First-principles data

When MnSr$_{2}$O$_{4}$ [I4/mmm, tetragonal] is calculated with r2SCAN+U, the mean electron effective mass is 0.43 electron masses.

We ran r2SCAN+rVV10 on C$_{5}$H$_{8}$O$_{3}$ [C2/c, monoclinic] and found that its mean electron effective mass is 4.00 electron masses.

When La(CO$_{3}$)(OH) [P2$_{1}$2$_{1}$2$_{1}$, orthorhombic] is calculated with r²SCAN, the mean electron effective mass is 10.00 electron masses.

When Bi3O4At [P4/mmm] is calculated with r²SCAN, the mean electron effective mass is 0.19 electron masses.

When SrFe3Cr9O19 [P63/mmc] is calculated with r2SCAN+U, the mean electron effective mass is 5.60 electron masses.

We ran r2SCAN+rVV10 on PaICl$_{6}$ [P$\bar{1}$, triclinic] and found that its mean electron effective mass is 5.80 electron masses.

When K$_{2}$CaCr$_{2}$O$_{8}$·2H$_{2}$O [P$\bar{1}$, triclinic] is calculated with r²SCAN, the mean electron effective mass is 7.00 electron masses.

We ran r2SCAN+rVV10 on CsTlRuBr6 [P312] and found that its mean electron effective mass is 6.90 electron masses.

We ran r²SCAN on Sr$_{2}$CsIO$_{6}$ [R3, rhombohedral] and found that its mean electron effective mass is 0.68 electron masses.

We ran r²SCAN on Tb$_{3}$SbO$_{7}$ [Cmcm, orthorhombic] and found that its mean electron effective mass is 0.55 electron masses.

We ran r2SCAN+rVV10 on ZrBi$_{3}$Ag$_{3}$Se$_{8}$ [R$\bar{3}$m, rhombohedral] and found that its mean electron effective mass is 0.24 electron masses.

When Ca$_{2}$H$_{2}$(CN$_{2}$) [P$\bar{3}$m1, trigonal] is calculated with r²SCAN, the mean electron effective mass is 1.00 electron masses.

When beta-WCl$_{6}$ is calculated with r2SCAN+rVV10, the mean electron effective mass is 1.30 electron masses.

When Y2(CN2)NCl [Cmmm] is calculated with r²SCAN, the mean electron effective mass is 0.81 electron masses.

When InCo$_{2}$Ta$_{2}$Sb [I$\bar{4}$2d, tetragonal] is calculated with r²SCAN, the mean electron effective mass is 1.20 electron masses.

When UHg$_{2}$NaCl$_{6}$ [Fm$\bar{3}$m, cubic] is calculated with r2SCAN+U, the mean electron effective mass is 7.10 electron masses.

When NbFeBa$_{2}$O$_{6}$ [Fm$\bar{3}$m, cubic] is calculated with r2SCAN+U, the mean electron effective mass is 2.50 electron masses.

When C$_{5}$H$_{7}$Cl$_{3}$N$_{2}$O [P2$_{1}$/c, monoclinic] is calculated with r2SCAN+rVV10, the mean electron effective mass is 4.40 electron masses.

When Cu$_{2}$P$_{8}$Se$_{3}$Br$_{2}$ [Pbcm, orthorhombic] is calculated with r2SCAN+rVV10, the mean electron effective mass is 0.82 electron masses.

When Mn$_{2}$CaSrO$_{6}$ [I$\bar{4}$2m, tetragonal] is calculated with r2SCAN+U, the mean electron effective mass is 0.46 electron masses.

When Cs2MgMnF6 [R3m] is calculated with r2SCAN+U, the mean electron effective mass is 0.53 electron masses.

We ran r2SCAN+U on Ti$_{7}$Fe$_{9}$O$_{24}$ [P1, triclinic] and found that its mean electron effective mass is 14.00 electron masses.

We ran r2SCAN+rVV10 on NaKS$_{2}$ [P$\bar{6}$2m, hexagonal] and found that its mean electron effective mass is 0.55 electron masses.

When Fe$_{2}$BaSe$_{3}$ [Pm, monoclinic] is calculated with r2SCAN+rVV10, the mean electron effective mass is 6.10 electron masses.